Simulation summary

Ca4GeSe5 [I4, tetragonal] (bands: hse06, direction: fastest, kelvin: 300, field: 100, length: 50) was studied in ensemble Monte Carlo (on r2SCAN's valleys corrected by HSE06), where its electron drift velocity vd at E = 100 kV/cm equals 0.45 10⁷ cm/s, its ensemble-averaged electron energy at a field strength of 100 kV/cm equals 0.059 eV, its average electron velocity over the first 50 nm at 100 kV/cm equals 0.44 10⁷ cm/s and its MC-simulated electron mobility μn along the applied field equals 48 cm² V⁻¹ s⁻¹.
Be2SeS [P-4m2, tetragonal] was studied in ensemble Monte Carlo (on r2SCAN's valleys corrected by HSE06), where its electron drift velocity vd at E = 100 kV/cm equals 1.89 10⁷ cm/s.